Calculated properties

amorphous InGaZnO_x (In/Ga/Zn molar ratio 2/3/1), nearest metal to an H on metal at an O vacancy holding one H (charge -1; with two electrons trapped on metals)
functional: LAK on r2SCAN geometries
remark: such values missed their lab check; a learned potential made the glass; some sites may ionize in a larger cell; some sites include a lasting rearrangement of the glass; most sites are probably less stable than at charge +1
size of the quadrupole coupling C_Q of ⁶⁷Zn (mean over 4 sites where that is Zn): 30.8 MHz
size of the quadrupole coupling C_Q of ⁶⁷Zn (lowest of 4 sites where that is Zn): 18.1 MHz
size of the quadrupole coupling C_Q of ⁶⁷Zn (highest of 4 sites where that is Zn): 49.7 MHz
scatter (1σ) of the size of the quadrupole coupling C_Q of ⁶⁷Zn (over 4 sites where that is Zn): 15.5 MHz

amorphous InGaZnO_x (In/Ga/Zn molar ratio 1/3/6), metal with a share of the trapped electrons at interstitial H (charge -1; with two electrons trapped on metals)
functional: HSE06 on r2SCAN geometries
remark: such values missed their lab check; a learned potential made the glass; some sites may ionize in a larger cell; most sites include a lasting rearrangement of the glass; most sites are probably less stable than at charge +1
size of the quadrupole coupling C_Q of ⁶⁷Zn (mean over 29 sites where that is Zn): 21.5 MHz
size of the quadrupole coupling C_Q of ⁶⁷Zn (lowest of 29 sites where that is Zn): 7.4 MHz
size of the quadrupole coupling C_Q of ⁶⁷Zn (highest of 29 sites where that is Zn): 42.4 MHz
scatter (1σ) of the size of the quadrupole coupling C_Q of ⁶⁷Zn (over 29 sites where that is Zn): 7.9 MHz

amorphous Ga-Zn oxide (Ga:Zn = 1:2), metal atom (of those within 4 Å) whose 1s level changes most at an O vacancy (charge +2)
functional: LAK on r2SCAN geometries
remark: such values missed their lab check; a learned potential made the glass; most sites include a lasting rearrangement of the glass
size of the quadrupole coupling C_Q of ⁶⁷Zn (mean over 25 sites where that is Zn): 40.7 MHz
size of the quadrupole coupling C_Q of ⁶⁷Zn (lowest of 25 sites where that is Zn): 8.3 MHz
size of the quadrupole coupling C_Q of ⁶⁷Zn (highest of 25 sites where that is Zn): 59.1 MHz
scatter (1σ) of the size of the quadrupole coupling C_Q of ⁶⁷Zn (over 25 sites where that is Zn): 15.2 MHz
size of the quadrupole coupling C_Q of ⁶⁷Zn (mean over the 14 sites where it's bonded to 3 O): 51.4 MHz
size of the quadrupole coupling C_Q of ⁶⁷Zn (mean over the 11 sites where it's bonded to 4 O): 27.0 MHz

amorphous InGaZnO_x (In/Ga/Zn molar ratio 2/1/1), metal with a share of the trapped electrons at an O vacancy holding one H (charge -1; with two electrons trapped on metals)
functional: LAK on r2SCAN geometries
remark: such values missed their lab check; a learned potential made the glass; most sites may ionize in a larger cell; some sites aren't minima in HSE06; some sites include a lasting rearrangement of the glass; most sites are probably less stable than at charge +1
size of the quadrupole coupling C_Q of ⁶⁷Zn (mean over 5 sites where that is Zn): 27.3 MHz
size of the quadrupole coupling C_Q of ⁶⁷Zn (lowest of 5 sites where that is Zn): 17.4 MHz
size of the quadrupole coupling C_Q of ⁶⁷Zn (highest of 5 sites where that is Zn): 43.4 MHz
scatter (1σ) of the size of the quadrupole coupling C_Q of ⁶⁷Zn (over 5 sites where that is Zn): 9.8 MHz
size of the quadrupole coupling C_Q of ⁷¹Ga (mean over 21 sites where that is Ga): 22.1 MHz
size of the quadrupole coupling C_Q of ⁷¹Ga (lowest of 21 sites where that is Ga): 8.9 MHz

amorphous InGaZnO_x (In/Ga/Zn molar ratio 1/2/1), nearest metal to an H on metal at an O vacancy holding two H (charge 0)
functional: r2SCAN meta-GGA
remark: such values missed their lab check; a learned potential made the glass; some sites include a lasting rearrangement of the glass
size of the quadrupole coupling C_Q of ⁶⁷Zn (mean over 4 sites where that is Zn): 22.6 MHz
size of the quadrupole coupling C_Q of ⁶⁷Zn (lowest of 4 sites where that is Zn): 10.7 MHz
size of the quadrupole coupling C_Q of ⁶⁷Zn (highest of 4 sites where that is Zn): 49.2 MHz
scatter (1σ) of the size of the quadrupole coupling C_Q of ⁶⁷Zn (over 4 sites where that is Zn): 17.9 MHz
size of the quadrupole coupling C_Q of ⁷¹Ga (mean over 9 sites where that is Ga): 18.4 MHz
size of the quadrupole coupling C_Q of ⁷¹Ga (lowest of 9 sites where that is Ga): 8.7 MHz

low-density a-InGaZnO$_{4}$ (ρ = 5.53 g/cm³), nearest metal to an H on metal at an O vacancy holding one H (charge -1; with two electrons trapped on metals)
functional: LAK on r2SCAN geometries
remark: such values missed their lab check; a learned potential made the glass; most sites may ionize in a larger cell; some sites include a lasting rearrangement of the glass; most sites are probably less stable than at charge +1
size of the quadrupole coupling C_Q of ⁶⁷Zn (mean over 8 sites where that is Zn): 26.2 MHz
size of the quadrupole coupling C_Q of ⁶⁷Zn (lowest of 8 sites where that is Zn): 14.0 MHz
size of the quadrupole coupling C_Q of ⁶⁷Zn (highest of 8 sites where that is Zn): 46.8 MHz
scatter (1σ) of the size of the quadrupole coupling C_Q of ⁶⁷Zn (over 8 sites where that is Zn): 11.2 MHz

amorphous InGaZnO_x (In/Ga/Zn molar ratio 1/3/2), nearest metal to an H on metal at an O vacancy holding two H (charge 0)
functional: HSE06 on r2SCAN geometries
remark: such values missed their lab check; a learned potential made the glass
size of the quadrupole coupling C_Q of ⁶⁷Zn (mean over 4 sites where that is Zn): 20.9 MHz
size of the quadrupole coupling C_Q of ⁶⁷Zn (lowest of 4 sites where that is Zn): 9.6 MHz
size of the quadrupole coupling C_Q of ⁶⁷Zn (highest of 4 sites where that is Zn): 38.9 MHz
scatter (1σ) of the size of the quadrupole coupling C_Q of ⁶⁷Zn (over 4 sites where that is Zn): 13.2 MHz

amorphous InGaZnO_x (In/Ga/Zn molar ratio 2/1/3), metal atom (of those within 4 Å) whose 1s level changes most at an O vacancy (charge +2)
functional: r2SCAN meta-GGA
remark: such values missed their lab check; a learned potential made the glass; some sites include a lasting rearrangement of the glass
size of the quadrupole coupling C_Q of ⁶⁷Zn (mean over 17 sites where that is Zn): 33.8 MHz
size of the quadrupole coupling C_Q of ⁶⁷Zn (lowest of 17 sites where that is Zn): 15.9 MHz
size of the quadrupole coupling C_Q of ⁶⁷Zn (highest of 17 sites where that is Zn): 58.3 MHz
scatter (1σ) of the size of the quadrupole coupling C_Q of ⁶⁷Zn (over 17 sites where that is Zn): 13.9 MHz
size of the quadrupole coupling C_Q of ⁶⁷Zn (mean over the 5 sites where it's bonded to 3 O): 49.0 MHz
size of the quadrupole coupling C_Q of ⁶⁷Zn (mean over the 11 sites where it's bonded to 4 O): 28.6 MHz